La2Mg4RuPd [Amm2]; r²SCAN; shear modulus: 24.3 GPa; Young's modulus: 63.1 GPa; Poisson's ratio σ: 0.30; volumetric mass density: 5.13 g cm⁻³; bulk modulus: 51.9 GPa; universal anisotropy index A^U: 1.1
Rb2MoAs2O9 [P-1]; r²SCAN; shear modulus: 15.6 GPa; Young's modulus: 39.4 GPa; Poisson's ratio σ: 0.26; volumetric mass density: 3.90 g cm⁻³; bulk modulus: 25.0 GPa; universal anisotropy index A^U: 1.4
PdAg2Au [P4/mmm]; r²SCAN; shear modulus: 35.1 GPa; Young's modulus: 96.9 GPa; Poisson's ratio σ: 0.38; volumetric mass density: 12.9 g cm⁻³; bulk modulus: 134 GPa; universal anisotropy index A^U: 1.1
Zr4PTe5 [C2/m]; r2SCAN+rVV10; shear modulus: 39.9 GPa; Young's modulus: 97.6 GPa; Poisson's ratio σ: 0.22; volumetric mass density: 6.46 g cm⁻³; bulk modulus: 58.6 GPa; universal anisotropy index A^U: 0.35
NbF4 [I4/mmm]; r2SCAN+rVV10; shear modulus: 38.7 GPa; Young's modulus: 95.3 GPa; Poisson's ratio σ: 0.23; volumetric mass density: 4.29 g cm⁻³; bulk modulus: 36.7 GPa; universal anisotropy index A^U: 9.0 [experiment: density 4.01 g/cm³ (powder, directly observed density)]
RbVO(P2O7) [P21/c]; r²SCAN; shear modulus: 17.7 GPa; Young's modulus: 43.6 GPa; Poisson's ratio σ: 0.24; volumetric mass density: 3.06 g cm⁻³; bulk modulus: 20.8 GPa; universal anisotropy index A^U: 5.0
Y4PtAg [F-43m]; r²SCAN; shear modulus: 26.7 GPa; Young's modulus: 70.3 GPa; Poisson's ratio σ: 0.32; volumetric mass density: 7.00 g cm⁻³; bulk modulus: 64.3 GPa; universal anisotropy index A^U: 0.03
Zr5Ni4Al [P4/m]; r²SCAN; shear modulus: 45.0 GPa; Young's modulus: 122 GPa; Poisson's ratio σ: 0.36; volumetric mass density: 7.01 g cm⁻³; bulk modulus: 140 GPa; universal anisotropy index A^U: 0.39